[r2SCAN meta-GGA] Bi2InGaO6 (space group No. 14): avg. Bader vol. (Bi) = 16.9 Å³, avg. Bader vol. (In) = 11.3 Å³, avg. Bader vol. (Ga) = 7.1 Å³, avg. Bader vol. (O) = 12.5 Å³
[r2SCAN meta-GGA] Sr2AlUS6 (space group No. 14): avg. Bader vol. (Sr) = 18.9 Å³, avg. Bader vol. (Al) = 4.8 Å³, avg. Bader vol. (U) = 18.1 Å³, avg. Bader vol. (S) = 28.6 Å³
[r2SCAN meta-GGA] BaZnP14 (space group No. 62): avg. Bader vol. (Ba) = 26.8 Å³, avg. Bader vol. (Zn) = 15.7 Å³, avg. Bader vol. (P) = 21.6 Å³
[r2SCAN meta-GGA] IrGa2 (space group Cmcm): avg. Bader vol. (Ir) = 20.5 Å³, avg. Bader vol. (Ga) = 12.7 Å³